formula, system, functional, result
o-HfO₂ (Pca21) with 6.25 cation % Y filled layer by layer into adjacent cation planes stacked along [001] and compensating vacancies at 1.56% of the O positions, "no applied stress, Hf₃₀Y₂O₆₃ supercell, polarization reversed uniformly by way of the tetragonal phase", GGA-PBEsol, "ferroelectric polarization P_s along c, half of the total reversal 2P_s 50.1 μC/cm²"
magnesium-doped wurtzite ZnS (4.17% of cation sites), "zero external stress, single Zn₄₆Mg₂S₄₈ SQS cell, concerted ferroelectric switching via layered hexagonal geometry", r2SCAN+rVV10, "ferroelectric polarization P_s along c, half of the total reversal 2P_s 63.8 μC/cm²; average relative displacement of anions and cations on polarization reversal 1.570 angstrom; average effective charge carried by an anion during switching -1.98 e"
magnesium-doped wurtzite ZnS (16.7% of cation sites), "zero external stress, single Zn₄₀Mg₈S₄₈ SQS cell, concerted ferroelectric switching via layered hexagonal geometry", LDA, "ferroelectric polarization P_s along c, half of the total reversal 2P_s 64.4 μC/cm²"